Calculated properties

Calculations on Mo(110)/bcc-Ta(110) (coincidence interface, interfacial solute: Hf) (1 solute per 0.63 nm², 9:8 surface unit cell match, twist angle 19.5°, Ta strain 1.1% and 1.1%) with PBEsol (remark: the same calculation in r2SCAN missed its lab check; an idealized interface, with no sites tried inside the Ta; an atom of the conductor has entered the other material) yield a Rice-Wang change in the work of separation per solute atom (negative if embrittling) (solute on the Ta fracture surface) of 1.08 eV. With r2SCAN ΔSCF on r2SCAN+rVV10 geometries, we obtain for a C atom (in C2H5; bonded to 2 H and C, and to Si of the surface) of reacted AlEt3 (split into C4H10AlF (with F from the slab, on F) and C2H5 (on Si)) on β-Si₃N₄(0001) surface with 6.0 F and 6.0 NH per nm² (θ = 0.67 nm⁻²) (remark: not checked against measurements; other products may be lower) a core-level C 1s binding-energy shift (relative to C bonded to 2 H, C and Al in gaseous AlEt3) of -0.01 eV, an initial-state part of the C 1s shift (relative to C bonded to 2 H, C and Al in gaseous AlEt3) of 1.06 eV and a final-state (screening) part of the C 1s shift (relative to C bonded to 2 H, C and Al in gaseous AlEt3) of -1.07 eV. With HSE06-D3(BJ)//r2SCAN+rVV10, we obtain for the etch reaction MgF2(s) + 2 C2H6(g) → Mg(C2H5)2(g) + 2 HF(g) of MgF₂ in its bulk form in P42/mnm (remark: only r2SCAN+rVV10 has a lab check's verdict) an overall reaction energy per atom removed of 8.58 eV. Calculations on an AbA–BcB–CaC–BcB–CaC–BcB-stacked 6-layer WSe₂ slab (stacking written from the bottom layer up, anion sites capitalized) with HSE06-D3(BJ) on r2SCAN+rVV10 geometries (remark: not checked against measurements) yield an electrostatic potential step (vacuum above minus below) of -46.3 mV and an out-of-plane 2D polarization (positive upward) of -0.410 pC/m. With DD-RSH-CAM, we obtain for an interstitial Ar atom (Arᵢ) in zircon-type HfSiO₄ a distance from the Ar atom to its nearest neighbour, O (charge 0) of 2.28 Å and a distance from the Ar atom to its nearest neighbour, O (charge -2) of 2.34 Å. Calculations on the reaction O₂* → 2 O* on Ru(101̄5) precovered with 1.2 dmbd per nm² (1.69 nm² cell, dmbd: 2,3-dimethylbutadiene) with r2SCAN+rVV10//rev-vdW-DF2 (remark: the same calculation in rev-vdW-DF2 missed its lab check on clean surfaces' barriers; any barrier to entering the layer is left out) yield an energy of the transition state relative to the gas-phase reactant of -2.82 eV. Calculations on C on O's site (2.1 Å into the amorphous Al2O3 from the electrode's outer plane; nearest its centre are C at 0.0 Å, Ta at 1.8 Å and Al at 1.9 Å) in a stack of TaN(001)–amorphous Al₂O₃–TaN(001) junction with O added at an areal density of 4.8 nm⁻² with PBEsol on r2SCAN geometries (remark: atoms' shifts narrowly missed their lab check; one small model of the interface; the stack has a lower, rebuilt form) yield an initial-state Al 2p binding-energy shift caused by the defect (one atom 3.1 Å from the defect's centre) of 0.01 eV, an initial-state O 1s binding-energy shift caused by the defect (one atom 3.1 Å from the defect's centre) of 0.16 eV, an initial-state N 1s binding-energy shift caused by the defect (one atom 3.2 Å from the defect's centre) of 0.03 eV and an initial-state O 1s binding-energy shift caused by the defect (one atom 3.2 Å from the defect's centre) of 0.09 eV. Calculations on an O atom (neighbours Ga at 1.83 Å (which has 4 O), Zn at 1.94 Å (4 O), Zn at 2.01 Å (4 O)) in a-GaZnO (Ga:Zn = 1:2) (melt-quench model no. 6, without defects, 1 eV smearing, energy calibration from the experimental ZnO peak position) with r2SCAN with a full core hole (remark: such values missed their lab check; a learned potential made the glass) yield an onset of the O K-edge absorption (where the cross-section reaches 0.25 Mb) of 532.01 eV, a centroid of the O K-edge absorption (over 528 to 548 eV) of 538.62 eV, a peak energy of the O K-edge absorption (1st of 4 peaks) of 534.3 eV, a peak energy of the O K-edge absorption (2nd of 4 peaks) of 536.8 eV, a peak energy of the O K-edge absorption (3rd of 4 peaks) of 540.7 eV and a peak energy of the O K-edge absorption (4th of 4 peaks) of 546.2 eV.